First-principles data

With G0W0@ωB97X-D3(BJ)//ωB97X-D3(BJ), we obtain for gaseous Zn(MeCp)2 (name: bis(methylcyclopentadienyl)zinc) (remark: not checked against measurements) a binding energy of occupied level 26 counted down from the HOMO, degenerate levels counted once of 22.5 eV, a binding energy of occupied level 27 counted down from the HOMO, degenerate levels counted once of 23.6 eV, a binding energy of occupied level 28 counted down from the HOMO, degenerate levels counted once of 26.0 eV and a binding energy of occupied level 29 counted down from the HOMO, degenerate levels counted once of 27.0 eV.